First-principles data

According to Boltzmann equation in r2SCAN, CuPS₃ in P4₂/mnm has a lattice thermal conductivity (κxx + κyy + κzz)/3 at 300 K in r2SCAN of 3.2 W/(m·K). At the HSE06 level, Zn2GaSbO6 in R3 shows an enthalpy of formation of -1.57 eV/atom. According to r²SCAN, Na3MoN3 in Cc has a net spin moment of 0.00 Bohr magnetons per atom. At the r²SCAN level, NbHSeS in P63mc shows a DOS effective mass of electrons mde of 2.24 m0, an electron effective mass in the lightest direction of 0.57 m0, a largest principal value of the conduction-band effective mass tensor of 0.79 m0, a vertical energy gap from the conduction band edge to the next band up of 0.53 eV, a hole DOS mass of 2.68 m0 and a hole effective mass in the lightest direction of 0.79 m0.